First-principles data

Ca2Zr3O8 [C2/m] | r2SCAN (remark: the crystal is unstable) | exothermicity of the reaction with ice 0.89 eV per molecule
BaLa2O4 [Pnma] | r2SCAN | exothermicity of the reaction with ice 0.95 eV per molecule | mass of H₂O taken up from ice in the first step relative to the material's initial mass 3.8 %